Computed values

Hf₃O₈W (Cmmm, #65), (010) slab, film 3.5 angstroms in thickness | PBE | density of states within about 0.2 eV of the Fermi level: 0.221 states/eV per atom
Pt₂Si (Pnma, #62), (010) slab, film 3.6 angstroms in thickness | PBEsol | surface energy: 1.70 J/m2
Cd₂MgO₄Zn (R3m, #160), neutral Mg-on-Cd antisite defect (Mg_{Cd}) (site 2 of 2), 32-site supercell, all Δμ = 0 relative to the elemental phases | MACE-MPA-0+D3(BJ) (machine-learned potential) | formation energy: -3.44 eV
A15 Mo₃Pt (Pm3̄n, #223), Au substitutional on Pt (Au_{Pt}), 25% Au doping | PBEsol | lattice constant a: 4.967 Å | mean distance from the doped site to its 12 nearest neighbours: 2.789 Å | change in volume per atom: 0.564 %